Computed values

## Co2Ir (space group I4/mmm), at a pressure of 2.5 GPa
PBEsol results
density of states within about 0.4 eV of the Fermi level: 1.336 states/eV per atom
largest spin moment on one atom: 1.456 μB

## TlPbClI2 (space group P4/mmm), at a pressure of 1.5 GPa
PW91 results
theoretical smallest direct gap: 0.904 eV

## InAlCdO4 (space group R3m)
SCAN results
hole mass (harmonic mean over directions): 2.664 m_e

## LaFeSi (space group P4/nmm), at 15 GPa
PBEsol results
density of states within about 0.2 eV of the Fermi level: 0.796 states/eV per atom

## ordered W0.25Mo0.75SSe (space group Pm), under biaxial strain of +2% in the (001) plane
PBE results
mean electron effective mass: 0.62 m_e

## NbSeTe (space group P3m1), under biaxial strain of -3.6% in the (0001) plane
r2SCAN results
remark: doubtful: it includes the strain energy of another functional's geometry
energy relative to the unstrained cell: 62.30 meV/atom

## Pb3SSeTe (space group P3m1)
WC results
remark: doubtful: the gap is so narrow that the bands may be inverted
hole mass (harmonic mean over directions): 0.100 m_e

## CaTiCd4Sb4 (space group P2/m), +2.4% strain applied along the [010] axis
LDA results
density of states within about 0.2 eV of the Fermi level: 0.529 states/eV per atom
spin polarisation near the Fermi level: 57.54 %
largest spin moment on one atom: 0.993 μB

## ordered Hf0.5Zr0.5O2 (space group P-4m2), +1% strain applied along the [100] axis
PBE results
remark: doubtful
hole mass (harmonic mean over directions): 1.262 m_e

## wurtzite gallium nitride
PBEsol results
theoretical smallest direct gap: 1.869 eV
experiment: band gap = 3.4 eV (hexagonal)

## cadmium sulfide (CdS) (space group P6_3mc)
LDA results
hole mass (harmonic mean over directions): 0.262 m_e
experiment: CdS (wurtzite, P63mc): hole mass = 0.8 m_e

## MgAl3B8 (space group C2/m)
r2SCAN results
volume: 8.6 Å³/atom